First-principles data

Task: estimate the r2SCAN meta-GGA result for AuRhLi<sub>2</sub> (space group Pmm2, orthorhombic) (non-spin-polarized).
Answer: volume 14 Å³/atom

Q: What does r2SCAN meta-GGA give for Al<sub>2</sub>V<sub>5</sub>H<sub>3</sub> (space group R-3m, rhombohedral)?
A: The magnetic moment is 0.0 μB/atom.

Q: What does r2SCAN meta-GGA give for Hf<sub>5</sub>H<sub>3</sub> (space group R-3m, rhombohedral)?
A: The formation energy is -0.3 eV/atom.

Task: estimate the r2SCAN+rVV10 result for chalcopyrite TlCuS2 (space group I-42d).
Answer: width of the hyperbolic range of photon energy 0.00 eV, chroma C* 11, lightness L* 61, redness a* 1, yellowness b* 11 and share of sunlight that a flat surface absorbs 66 %